Simulation summary

We ran r²SCAN on intermetallic NiPd₅Cd₂ (space group I4/mmm, #139) and found that its ρ_calc is 10.89 g cm⁻³, its average nearest-neighbor distance is 2.773 Å, its lattice constant a is 5.735 Å, its c-axis lattice parameter is 7.565 Å and its avg. NN distance at the Ni site (12 neighbors) is 2.804 Å.
We ran HSE06+D3 on HfPtS₄ (hafnium platinum sulfide) (space group P3̄m1, #164) and found that its ρ_calc is 6.756 g cm⁻³, its average nearest-neighbor distance is 2.450 Å, its lattice constant a is 3.568 Å, its c-axis lattice parameter is 22.37 Å and its avg. NN distance at the Hf site (6 neighbors) is 2.522 Å.
When KRb₃Li₄Te₄ (potassium rubidium lithium telluride) (space group Pmm2, #25) is calculated with HSE06, the ρ_calc is 3.620 g cm⁻³ and the average nearest-neighbor distance is 3.106 Å.
When La₂Sb₂O₄I₃Br (space group I4mm, #107) is calculated with HSE06+D3, the ρ_calc is 5.971 g cm⁻³, the average nearest-neighbor distance is 2.643 Å, the lattice constant a is 5.614 Å, the c-axis lattice parameter is 18.46 Å and the avg. NN distance at the Sb site (4 neighbors) is 2.273 Å.
We ran PBEsol on intermetallic CoPt₃Fe₁₂ (space group P4/mmm, #123) and found that its ρ_calc is 11.20 g cm⁻³, its average nearest-neighbor distance is 2.495 Å, its lattice constant a is 3.991 Å, its c-axis lattice parameter is 12.23 Å and its avg. NN distance at the Fe site (12 neighbors) is 2.616 Å.
When C₁₂H₁₆HgN₂S₈ (space group C2/m, #12) is calculated with rVV10, the ρ_calc is 2.006 g cm⁻³, the average nearest-neighbor distance is 1.319 Å, the lattice constant a is 16.81 Å, the cell parameter along the b axis is 7.790 Å, the c-axis lattice parameter is 9.628 Å and the conventional unit-cell parameter β is 122.1 degrees.
We ran rev-vdW-DF2 on ScAs₃Se₄Te₂ (space group Cm, #8) and found that its ρ_calc is 5.453 g cm⁻³, its average nearest-neighbor distance is 2.625 Å, its lattice constant a is 19.40 Å, its cell parameter along the b axis is 3.877 Å, its c-axis lattice parameter is 6.856 Å and its conventional unit-cell parameter β is 96.83 degrees.
When In₃AsSb₂ (space group P3̄m1, #164) (P3m1 order with 33% unlike pairs) is calculated with r²SCAN (remark: doubtful: a label or description may not fit the structure that was computed), the ρ_calc is 6.932 g cm⁻³, the average nearest-neighbor distance is 2.939 Å, the lattice constant a is 4.166 Å and the c-axis lattice parameter is 21.12 Å.
When Pt₂TaS₆ (platinum tantalum sulfide) (space group C2/m, #12) is calculated with r2SCAN+rVV10, the ρ_calc is 7.026 g cm⁻³, the average nearest-neighbor distance is 2.401 Å, the cell parameter along the b axis is 3.506 Å and the avg. NN distance at the Pt site (6 neighbors) is 2.400 Å.
We ran rev-vdW-DF2 on Hf₂TiS₄Se₂ (space group Cm, #8) and found that its ρ_calc is 5.809 g cm⁻³, its average nearest-neighbor distance is 2.510 Å, its lattice constant a is 18.61 Å, its cell parameter along the b axis is 3.587 Å, its c-axis lattice parameter is 5.918 Å and its conventional unit-cell parameter β is 90.11 degrees.
When TiVNb₂S₈ (titanium vanadium niobium sulfide) (space group P3̄m1, #164) is calculated with r2SCAN+D3(BJ), the ρ_calc is 3.991 g cm⁻³, the average nearest-neighbor distance is 2.430 Å, the lattice constant a is 3.355 Å, the c-axis lattice parameter is 23.09 Å and the avg. NN distance at the Nb site (6 neighbors) is 2.469 Å.
We ran r²SCAN on Zn7HgSe7Te (space group P3m1) and found that its ρ_calc is 5.729 g cm⁻³, its average nearest-neighbor distance is 2.477 Å, its lattice constant a is 4.078 Å, its c-axis lattice parameter is 26.95 Å and its avg. NN distance at the Zn site (4 neighbors) is 2.492 Å.